Computed values

reduced-density amorphous InGaZnO4 (ρ = 4.75 g cm⁻³), O atom (bonded to 2 In and 2 Zn; 3.55 Å from the defect) at an O vacancy (charge +2; the missing O was bonded to 1 In, 1 Ga and 1 Zn; nearest metals Zn at 2.3 Å, In at 3.3 Å, Ga at 3.3 Å and In at 3.6 Å) by HSE06 on r²SCAN geometries (remark: such values missed their lab check; a learned potential made the glass) -> C_Q(¹⁷O) -1.57 MHz